First-principles data

nickel tin antimonide (Ni₂SnSb) (P6̄m2)
functional: GGA-PBEsol
compression modulus: 132 GPa

ScPt, (110) film, about 14 Å thick
functional: GGA-PBEsol
density of states N(E) averaged over approximately EF ± 0.2 eV: 0.618 states/eV per atom

CaNi₂In₂ intermetallic (C2/m)
functional: HSE12s
theoretical band gap Eg: 0.00 eV

lead tin telluride (PbSn₂Te₃) (Immm), (100)-oriented surface, 6.7 Å thick film
functional: HSE
remark: doubtful
WF: 4.41 eV

magnesium cadmium mercury sulfide (Mg₂Cd₃HgS₆) (Cm), substitutional Bi on the S site (BiS) (next to 3 Cd and 1 Mg), 1/18 substitution
functional: DSH
cell spin magnetic moment: 1 μ_B
maximum atom-resolved spin moment: 0.315 μ_B

Hf2Au3, (110) film, about 7 Å thick, with Cu for the outermost Au
functional: r²SCAN
magnetic moment per atom: 0.16 Bohr magnetons per atom

CaScTaIr₂ intermetallic, (100)-oriented film, thickness ≈ 9 Å, Ru substituted for the outermost Ir
functional: HSE
density of states N(E) averaged over approximately EF ± 0.2 eV: 0.526 states/eV per atom

Zr₃MoRh₂ intermetallic (P4/mmm), neutral Mo vacancy (VMo), 24-atom simulation cell, with respect to the elemental phases
functional: MS-PBEl
remark: doubtful: it includes the strain energy of another functional's geometry
formation energy E_f: 1.44 eV

delafossite PdCoO₂ (R3̄m)
functional: LDA (VWN)
density of states N(E) averaged over approximately EF ± 0.4 eV: 0.373 states/eV per atom

Fe₃Co₄Ni₅ intermetallic (P2/m), substitutional Pt on the Ni site (PtNi) (site 1 of 3), 1/10 substitution
functional: MACE-MPA-0 (machine-learned potential)
substitutional energy: -0.22 eV

UFeC2 (P4/nmm)
functional: HSEsol
density of states N(E) averaged over approximately EF ± 0.4 eV: 0.447 states/eV per atom

Sn₄SbAs₂ (101) (I4̄2m), 5.2 Å thick film
functional: PET-OMat-S (machine-learned potential)
E_surf: 0.36 J m-2

lanthanum aluminum silicide (La₂AlSi) (Amm2), neutral native Al interstitial (Alᵢ), 48-atom simulation cell, with respect to the elemental phases
functional: MS1
remark: doubtful: it includes the strain energy of another functional's geometry
formation energy E_f: 1.84 eV

Y₆RhIn₂ intermetallic (P6̄2m), neutral Y-on-In antisite (YIn), 27-atom supercell
functional: r²SCAN
average outward relaxation of the first-neighbor shell around the defect: 0.070 Å
max. displacement of host atoms: 0.139 Å

In₅P₂AsSb₂ (100) (Imm2), 8.7 Å thick film
functional: LDA
EA: 4.13 eV

KNaNbOF₅ (100) (P4/nmm), 8.9 Å thick film
functional: GGA-PBEsol
E_vac − E_VBM: 7.93 eV

laurite (RuS₂), substitutional As on the S site (AsS), 1/16 substitution
functional: r²SCAN
unit-cell edge length a: 5.656 Å
mean distance between the dopant and its 4 nearest neighbours: 2.376 Å
lattice volume change on a per-atom basis: 1.364 %

Sc4RhPd2In (R-3m), neutral Pd-on-In antisite, 32-atom cell, from the pure elements
functional: MACE-MPA-0 (machine-learned potential)
formation energy E_f: -0.93 eV

TaNb₃Co₈Al₄ intermetallic (Pm3̄m)
functional: MACE-MPA-0 (machine-learned potential)
Hill-averaged shear modulus GH: 66.23 GPa
Hill-averaged Young's modulus: 180.3 GPa
highest zone-center phonon frequency of the computed cell: 338.3 cm-1
mixing energy relative to NbCo₂Al and TaCo₂Al in the Fm3̄m structure: -1.202 meV per atom
Poisson's ratio (Voigt–Reuss–Hill average): 0.361
longitudinal acoustic velocity (polycrystalline average): 6.057 km s⁻¹

Ta₂MoMnRu₂ intermetallic (I4mm)
functional: MACE-MPA-0 (machine-learned potential)
compression modulus: 223 GPa

MnAu₂Ag intermetallic (I4̄m2), (100)-oriented surface, 6.0 Å thick film
functional: HSEsol
remark: doubtful
spin polarisation of the electronic states near the Fermi level: -13.27 %

Ti4SnBiN2 (P-6m2), (11-20) surface, 6.4 Å film
functional: HSE12
remark: doubtful: it includes the strain energy of another functional's geometry
E_surf: 1.35 J m-2

copper zirconium fluoride (Cu₂ZrF₈) (I422), (101)-oriented surface, 4.7 Å thick film
functional: r2SCAN+D3(BJ)-ATM
E_surf: 0.49 J m-2

CsHF (C2/m), neutral H vacancy (VH), 24-atom supercell
functional: GGA-PBEsol
cell spin magnetic moment: 1 μ_B
maximum atom-resolved spin moment: 0.031 μ_B

Pd2Cu3Ag2 (Cm)
functional: GGA-PBEsol
V/N: 13.9 Å³ per atom

iron oxide (Fe₅O₈) (C2/m), (100)-oriented surface, 14.3 Å thick film
functional: r²SCAN
average nearest-neighbor distance: 1.879 Å
slab thickness between the outermost nuclei: 12.77 Å
smallest interatomic separation: 1.789 Å

Cu₂STe (P4mm), substitutional Br on the S site (BrS), dopant: Br, 25%
functional: rev-vdW-DF2
density of states N(E) averaged over approximately EF ± 0.4 eV: 0.565 states/eV per atom

Ag₃Cu₇ intermetallic (R3̄m), substitutional Mn on the Cu site (MnCu) (site 1 of 4), dopant: Mn, 14.3%
functional: r²SCAN
unit-cell edge length a: 2.726 Å
mean distance between the dopant and its 12 nearest neighbours: 2.659 Å
lattice volume change on a per-atom basis: 2.683 %

CrNi5 (P-62m)
functional: GGA-PBEsol
c13: 152.1 GPa
c33: 418.6 GPa
c44: 63.44 GPa
maximum atom-resolved spin moment: 0.278 μ_B
Poisson's ratio (Voigt–Reuss–Hill average): 0.338
longitudinal acoustic velocity (polycrystalline average): 6.293 km s⁻¹

La₂CuPd₅Al intermetallic (Cm)
functional: GGA-PBEsol
remark: doubtful: the cell and its end members may not have kept one structure
mixing energy relative to La₂Pd₆Al and La₂Cu₆Al in the P3̄m1 structure: 2.688 meV per atom

Ge₈S₃Se₄Te (Cm), substitutional Cu on the Ge site (CuGe) (site 5 of 8), 1/24 substitution
functional: HSE
remark: doubtful: it relaxed to a cell whose proportions differ from the given one's by over 8%
theoretical maximum gap around the Fermi energy: 0.299 eV
theoretical E_gap (HOMO-LUMO): 0.000 eV

Sn₄Ge₁₁Si (P3m1)
functional: GGA-PBEsol
density of states N(E) averaged over approximately EF ± 0.4 eV: 0.172 states/eV per atom